Within rev-vdW-DF2, hexafluoroacetylacetone (enol) adsorbed on bare Co(0001) (coverage 0.68 per nm², intact) is found to have a shortest bond length between an C atom of the adsorbate and an Co atom of the surface of 1.96 Å.